## a-SiO2 slab with 4.1 surface OH per nm², tricarbonyl(2,3-dimethylbutadiene)ruthenium adsorbed on a full inhibitor layer of butylphosphonic acid (bound by BuPO3H2 + OH* → PC4H10O3* + H2O; 3.4 per nm²), less one molecule per cell,, in-plane cell area 1.45 nm², pressure of the gas 10 Pa
transition-state theory on optB88-vdW//r²SCAN+rVV10 results
remark: not checked against measurements; one patch of a glass that a learned potential made; the slab has a lower form; with estimated vibrations
base-10 logarithm of the equilibrium fractional coverage of the intact adsorbate at 250 °C, without reactions: -4.2

## amorphous Si3N4 surface with 4.3 NH2 nm⁻² and 4.3 NH nm⁻², HfCl4 adsorbed on a full inhibitor layer of dichlorodimethylsilane (bound by SiMe2Cl2 + H* → SiC2H6Cl* + HCl; 2.6 per nm²), in-plane cell area 1.16 nm², pressure of the gas 10 Pa
transition-state theory on optB88-vdW//r²SCAN+rVV10 results
remark: not checked against measurements; one patch of a glass that a learned potential made; the slab has a lower form; with estimated vibrations
base-10 logarithm of the equilibrium fractional coverage of the intact adsorbate at 250 °C, without reactions: -8.3

## a-Al2O3 slab with 7.2 surface OH per nm², Mo(CO)6 adsorbed on a full inhibitor layer of hexafluoroacetylacetone (enol) (bound by Hhfac + OH* → C5HO2F6* + H2O; 2.7 per nm²), in-plane cell area 1.11 nm², pressure of the gas 10 Pa
transition-state theory on rev-vdW-DF2//r²SCAN+rVV10 results
remark: not checked against measurements; one patch of a glass that a learned potential made; the slab has a lower form; with estimated vibrations
base-10 logarithm of the equilibrium fractional coverage of the intact adsorbate at 250 °C, without reactions: -9.4

## Cu2O(100) with bridging OH at an areal density of 5.6/nm², standing in for copper's native oxide, HfCl4 adsorbed on a full inhibitor layer of 3-hexyne (bound by hexyne + H* → C6H11*; 2.8 per nm²), less one molecule per cell,, in-plane cell area 1.43 nm², pressure of the gas 10 Pa
transition-state theory on optB88-vdW//r²SCAN+rVV10 results
remark: not checked against measurements; with estimated vibrations
base-10 logarithm of the equilibrium fractional coverage of the intact adsorbate at 250 °C, without reactions: -1.3

## clean (001) surface of C54-TiSi2, tetraisopropoxohafnium adsorbed, in-plane cell area 1.57 nm², pressure of the gas 10 Pa
transition-state theory on r²SCAN+rVV10 results
remark: not checked against measurements; includes a rearrangement of the surface; the slab has a lower form
base-10 logarithm of the equilibrium fractional coverage of the intact adsorbate at 250 °C, without reactions: 0.0

## Mo native oxide, modeled as a-MoO3 with 4.1 OH/nm², MoO2Cl2 adsorbed on a full inhibitor layer of butanethiol (bound by BuSH + OH* → C4H9S* + H2O; 4.1 per nm²), in-plane cell area 1.46 nm², pressure of the gas 10 Pa
transition-state theory on rev-vdW-DF2//r²SCAN+rVV10 results
remark: not checked against measurements; one patch of a glass that a learned potential made; with estimated vibrations
base-10 logarithm of the equilibrium fractional coverage of the intact adsorbate at 400 °C, without reactions: -9.5

## clean (0001) facet of Ru, tetraisopropoxohafnium adsorbed, in-plane cell area 1.57 nm², pressure of the gas 10 Pa
transition-state theory on r²SCAN+rVV10 results
base-10 logarithm of the equilibrium fractional coverage of the intact adsorbate at 250 °C, without reactions: 0.0

## clean (110) facet of Mo, MoCl5 adsorbed, in-plane cell area 1.12 nm², pressure of the gas 10 Pa
transition-state theory on rev-vdW-DF2//r²SCAN+rVV10 results
remark: this method missed its lab check on desorption; a lower, reacted state exists; its electronic state is in doubt
base-10 logarithm of the equilibrium fractional coverage of the intact adsorbate at 250 °C, without reactions: 0.0

## a-HfO2 slab with 6.7 surface OH per nm², ethanethiol adsorbed, in-plane cell area 1.19 nm², pressure of the gas 10 Pa
transition-state theory on HSE06-D3(BJ)//r²SCAN+rVV10 results
remark: not checked against measurements; one patch of a glass that a learned potential made
base-10 logarithm of the equilibrium fractional coverage of the intact adsorbate at 250 °C, without reactions: -3.3

## clean (111) facet of Cu, H2O adsorbed on a full inhibitor layer of methanesulfonic acid (bound by MeSO3H → CH3SO3* + ½ H2; 5.4 per nm²), in-plane cell area 1.48 nm², pressure of the gas 10 Pa
transition-state theory on r²SCAN+rVV10 results
remark: this method missed its lab check on layers' densities and losses; includes a rearrangement of the surface
base-10 logarithm of the equilibrium fractional coverage of the intact adsorbate at 250 °C, without reactions: -7.2

## a-InGaZnO4 slab with 6.9 surface OH per nm², MoO2Cl2 adsorbed on a full inhibitor layer of aniline (bound by aniline + OH* → C6H6N* + H2O; 4.3 per nm²), in-plane cell area 1.16 nm², pressure of the gas 10 Pa
transition-state theory on optB88-vdW//r²SCAN+rVV10 results
remark: not checked against measurements; one patch of a glass that a learned potential made; the slab has a lower form; with estimated vibrations
base-10 logarithm of the equilibrium fractional coverage of the intact adsorbate at 400 °C, without reactions: -7.9

## a-Ta2O5 slab with 4.7 surface OH per nm², Hf(NO3)4 adsorbed, in-plane cell area 1.27 nm², pressure of the gas 10 Pa
transition-state theory on ωB97M-V//r²SCAN+rVV10 results
remark: not checked against measurements; one patch of a glass that a learned potential made; the slab has a lower form
base-10 logarithm of the equilibrium fractional coverage of the intact adsorbate at 250 °C, without reactions: 0.0

## clean (110) facet of W, AlCl3 adsorbed on a full inhibitor layer of aniline (bound by aniline → C6H6N* + ½ H2; 2.0 per nm²), in-plane cell area 1.48 nm², pressure of the gas 10 Pa
transition-state theory on rev-vdW-DF2//r²SCAN+rVV10 results
remark: not checked against measurements; with estimated vibrations
base-10 logarithm of the equilibrium fractional coverage of the intact adsorbate at 250 °C, without reactions: 0.0

## a-TiO2 slab with 4.1 surface OH per nm², HfCl4 adsorbed on a full inhibitor layer of butanethiol (bound by BuSH + OH* → C4H9S* + H2O; 2.7 per nm²), less one molecule per cell,, in-plane cell area 1.46 nm², pressure of the gas 10 Pa
transition-state theory on rev-vdW-DF2//r²SCAN+rVV10 results
remark: not checked against measurements; one patch of a glass that a learned potential made; with estimated vibrations
base-10 logarithm of the equilibrium fractional coverage of the intact adsorbate at 250 °C, without reactions: 0.0

## bare TiN(100), bis(cyclopentadienyl)ruthenium adsorbed, 1.16 nm² cell, gas at 10 Pa
transition-state theory on optB88-vdW//r²SCAN+rVV10 results
remark: not checked against measurements
base-10 logarithm of the equilibrium fractional coverage of the intact adsorbate at 250 °C, without reactions: -5.5

## Si(100)-(2×1), with one H on each dimer atom, bis(cyclopentadienyl)dimethylhafnium adsorbed, 1.18 nm² cell, gas at 10 Pa
transition-state theory on r²SCAN+rVV10 results
remark: not checked against measurements
base-10 logarithm of the equilibrium fractional coverage of the intact adsorbate at 250 °C, without reactions: -9.3